Calculated properties

Task: estimate the scalar-relativistic r2SCAN result for a two-atom system of uncharged V and Rb in free space (lowest-energy spin-unrestricted solution found).
Answer: expectation value of S² at a separation of 2 Å 12, expectation value of S² at a separation of 2.2 Å 12, expectation value of S² at a separation of 2.4 Å 12, expectation value of S² at a separation of 2.6 Å 6.10 and expectation value of S² at a separation of 2.8 Å 6.11

Q: What does scalar-relativistic r2SCAN give for an isolated pair of neutral B and Tc atoms (lowest electronic state found, spin-unrestricted)?
A: The expectation value of S² at a separation of 0.9 Å is 2.01, the expectation value of S² at a separation of 1 Å is 2.01, the expectation value of S² at a separation of 1.1 Å is 2.08, the expectation value of S² at a separation of 1.2 Å is 2.08, the expectation value of S² at a separation of 1.3 Å is 2.12 and the expectation value of S² at a separation of 1.4 Å is 2.21.

Task: estimate the scalar-relativistic r2SCAN result for a two-atom system of uncharged Xe and Au in free space (lowest-energy spin-unrestricted solution found).
Answer: expectation value of S² at a separation of 2.6 Å 0.76 and expectation value of S² at a separation of 2.8 Å 0.75

Task: estimate the scalar-relativistic r2SCAN result for an isolated pair of neutral Li and Kr atoms (lowest electronic state found, spin-unrestricted).
Answer: expectation value of S² at a separation of 0.8 Å 0.75, expectation value of S² at a separation of 0.9 Å 0.75, expectation value of S² at a separation of 1 Å 0.75, expectation value of S² at a separation of 1.1 Å 0.75, expectation value of S² at a separation of 1.2 Å 0.75 and expectation value of S² at a separation of 1.3 Å 0.75

Task: estimate the scalar-relativistic r2SCAN result for a two-atom system of uncharged P and Tc in free space (lowest-energy spin-unrestricted solution found).
Answer: expectation value of S² at a separation of 1.1 Å 0.00, expectation value of S² at a separation of 1.2 Å 0.00, expectation value of S² at a separation of 1.3 Å 2.01, expectation value of S² at a separation of 1.4 Å 2.01, expectation value of S² at a separation of 1.5 Å 2.01 and expectation value of S² at a separation of 1.6 Å 2.01

Q: What does scalar-relativistic r2SCAN give for a two-atom system of uncharged H and I in free space (lowest-energy spin-unrestricted solution found)?
A: The expectation value of S² at a separation of 0.05 Å is 0.00, the expectation value of S² at a separation of 0.07 Å is 0.00, the expectation value of S² at a separation of 0.1 Å is 0.00, the expectation value of S² at a separation of 0.125 Å is 0.00, the expectation value of S² at a separation of 0.15 Å is 0.00 and the expectation value of S² at a separation of 0.2 Å is 0.00.

Task: estimate the scalar-relativistic r2SCAN result for a two-atom system of uncharged Sc and In in free space (lowest-energy spin-unrestricted solution found).
Answer: expectation value of S² at a separation of 2.2 Å 6.00, expectation value of S² at a separation of 2.4 Å 2.47 and expectation value of S² at a separation of 2.6 Å 2.40

Q: What does scalar-relativistic r2SCAN give for a two-atom system of uncharged Cs and Pb in free space (lowest-energy spin-unrestricted solution found)?
A: The expectation value of S² at a separation of 0.4 Å is 0.75, the expectation value of S² at a separation of 0.45 Å is 0.75, the expectation value of S² at a separation of 0.5 Å is 0.75, the expectation value of S² at a separation of 0.6 Å is 0.75, the expectation value of S² at a separation of 0.7 Å is 3.76 and the expectation value of S² at a separation of 0.8 Å is 8.77.